Y2AgAu3 (P-3m1) / r2SCAN / DOS at the Fermi level 0.54 per eV per atom
YPt2Cu2 (I4/mmm) / r2SCAN / DOS at the Fermi level 0.28 per eV per atom
Zr2Rh3In2 (R-3m) / r2SCAN / DOS at the Fermi level 0.29 per eV per atom
TiMnRuGa (F-43m) / r2SCAN / DOS at the Fermi level 0.45 per eV per atom
Ba3Ni2Sn7 (Cmmm) / r2SCAN / DOS at the Fermi level 0.61 per eV per atom
Mg2Ni3In (P63/mmc) / r2SCAN / DOS at the Fermi level 0.55 per eV per atom
Nb3Mo2Rh (Cmmm) / r2SCAN / DOS at the Fermi level 0.54 per eV per atom
SrCaZnAl (F-43m) / r2SCAN / DOS at the Fermi level 0.61 per eV per atom
CuPdS2 (Pmna) / r2SCAN / DOS at the Fermi level 0.29 per eV per atom
LaAgAu (Pmma) / r2SCAN / DOS at the Fermi level 0.76 per eV per atom
BaSrMg6 (Amm2) / r2SCAN / DOS at the Fermi level 0.71 per eV per atom
NiPt6Cu5 (P2/m) / r2SCAN / DOS at the Fermi level 0.66 per eV per atom
Zr2PtAu (P21/m) / r2SCAN / DOS at the Fermi level 0.66 per eV per atom
SrPt3Al9 (R32) / r2SCAN / DOS at the Fermi level 0.22 per eV per atom
Mg5InSn2 (Immm) / r2SCAN / DOS at the Fermi level 0.33 per eV per atom
SrRu2BP (I4mm) / r2SCAN / DOS at the Fermi level 0.22 per eV per atom
La3Cu2Ga4 (Cm) / r2SCAN / DOS at the Fermi level 0.47 per eV per atom
Mg4ZrTa3N8 (R-3m) / r2SCAN / DOS at the Fermi level 0.23 per eV per atom
Sr3Ca5Mn4Fe4O24 (Cm) / r²SCAN+U / DOS at the Fermi level 0.10 per eV per atom
LaRh2GeSi (I4mm) / r2SCAN / DOS at the Fermi level 0.49 per eV per atom
Sb3Se4 (C2/m) / r²SCAN+rVV10 / DOS at the Fermi level 0.19 per eV per atom
BaInGa2 (Pnma) / r2SCAN / DOS at the Fermi level 0.36 per eV per atom
Ag3Sn (Pm-3m) / r2SCAN / DOS at the Fermi level 0.29 per eV per atom
Th2CoSi2 (C2/m) / r2SCAN / DOS at the Fermi level 0.71 per eV per atom